GeHf$_{6}$Sn$_{2}$ [P$\bar{6}$2m, #189], (10$\bar{1}$0)-oriented surface, 13.1 Å film
functional: DFT-r2SCAN
surface energy: 1.93 J/m²

AgY$_{4}$Zn [P4/mmm, #123], (110)-oriented surface, 12.5 Å film
functional: optB86b-vdW
remark: doubtful: it includes the strain energy of another functional's geometry
surface energy: 1.09 J/m²

Bi$_{2}$CdSn [I$\bar{4}$2d, #122], (110)-oriented surface, 4.7 Å film
functional: DFT-r2SCAN
surface energy: 0.31 J/m²

C$_{4}$SiTi$_{2}$W [P3m1, #156], (11$\bar{2}$0)-oriented surface, 8.1 Å film
functional: DFT (LDA)
remark: doubtful: it includes the strain energy of another functional's geometry
surface energy: 2.28 J/m²

SiTiZr [P4/nmm, #129], (100)-oriented surface, 9.4 Å film
functional: DFT-r2SCAN
surface energy: 2.30 J/m²

Bi$_{2}$NTi$_{6}$ [P$\bar{3}$m1, #164], (0001)-oriented surface, 9.6 Å film
functional: vdW-DF2
remark: doubtful: it includes the strain energy of another functional's geometry
surface energy: 1.14 J/m²

AsRhZr [P$\bar{6}$2m, #189], (10$\bar{1}$0)-oriented surface, 5.7 Å film
functional: DFT-PBEsol
remark: doubtful: the cells may differ in a second way, such as a distortion that only some of them made, so their differences needn't come from the stated change
surface energy: 2.16 J/m²

Al$_{3}$Pd [Pnma, #62], (100)-oriented surface, 16.8 Å film
functional: DFT-PBEsol
surface energy: 1.61 J/m²

BaSiF6 [Fm-3m], (110) surface, 12.1 Å film
functional: DFT-HSE06
surface energy: 0.49 J/m²

TiMnIrSn [F-43m], (110) surface, 4.4 Å film
functional: PET-OMat-S (machine-learned potential)
surface energy: 1.36 J/m²

NaAgN2O4 [Fdd2], (1 0 0) face, 9.6 Å thick film
functional: DFT-PBEsol
surface energy: 0.10 J/m²

O$_{6}$SnTa$_{2}$ [C2/m, #12], (110)-oriented surface, 3.5 Å film
functional: DFT-PBEsol
remark: doubtful: the cell's symmetry or starting geometry may have kept it from a lower structure
surface energy: 0.65 J/m²

C$_{4}$Hf$_{2}$MoNb [R3m, #160], (11$\bar{2}$0)-oriented surface, 6.4 Å film
functional: r2SCAN+D3(BJ)+SOC
remark: doubtful: it includes the strain energy of another functional's geometry
surface energy: 3.56 J/m²

LaLuO$_{2}$ [R$\bar{3}$m, #166], (11$\bar{2}$0)-oriented surface, 8.4 Å film
functional: DFT-PBEsol
surface energy: 1.54 J/m²

AgNiO2 [C2/c], (001) surface, 7.4 Å film
functional: DFT-r2SCAN
surface energy: 0.66 J/m²

Sc6In2N [Fm-3m], (111) surface, 5.1 Å film
functional: DFT (LDA)
remark: doubtful: it includes the strain energy of another functional's geometry
surface energy: 1.46 J/m²

CsNO$_{3}$Os [Pnma, #62], (010)-oriented surface, 7.3 Å film
functional: MACE-MPA-0 (machine-learned potential)
surface energy: 0.16 J/m²

RuV$_{3}$ [Cmcm, #63], (001)-oriented surface, 10.4 Å film
functional: DFT-HSE06
remark: doubtful: it includes the strain energy of another functional's geometry
surface energy: 3.23 J/m²

FrZnI3 [Cmc21], (0 1 0) face, 22.1 Å thick film
functional: DFT-PBEsol
surface energy: 0.06 J/m²

CuRh$_{3}$Sc$_{4}$ [P4/mmm, #123], (110)-oriented surface, 9.0 Å film
functional: SevenNet-l3i5 (machine-learned potential)
surface energy: 1.10 J/m²

Ta2RuN3 [P-62m], (10-10) surface, 4.4 Å film
functional: DFT-PBEsol
surface energy: 3.40 J/m²

Ca$_{2}$GeP$_{2}$ [Cmc2$_{1}$, #36], (100)-oriented surface, 3.8 Å film
functional: WC
remark: doubtful: it includes the strain energy of another functional's geometry
surface energy: 0.71 J/m²

VPd2Zn [P4/mmm], (110) surface, 7.7 Å film
functional: DFT-PBEsol
surface energy: 2.04 J/m²

K$_{3}$S$_{4}$W [I$\bar{4}$3m, #217], (001)-oriented surface, 15.2 Å film
functional: r2SCAN+SOC
remark: doubtful: it includes the strain energy of another functional's geometry
surface energy: 0.26 J/m²